DFT results

crystal & space group & functional & remark & total magnetic moment per atom [Bohr magnetons per atom] \\
\hline
NiSi$_3$ & No. 166 & r2SCAN & - & 0.00 \\
AuSbF$_2$ & No. 63 & r2SCAN & - & 0.00 \\
BiSc2Se5 & C2/c & r2SCAN+rVV10 & - & 0.00 \\
NiFeHTeO$_6$ & No. 4 & r2SCAN+U & - & 0.00 \\
CoTiMoS$_6$ & No. 166 & r2SCAN+rVV10 & - & 0.00 \\
SnVO2 & Cmcm & r2SCAN+U+rVV10 & the magnetic order is undecided & 0.00 \\
Ti6N & R-3 & r2SCAN & - & 0.00 \\
Ba$_2$Ag$_4$O$_3$ & No. 166 & r2SCAN & the magnetic order is undecided & 0.06 \\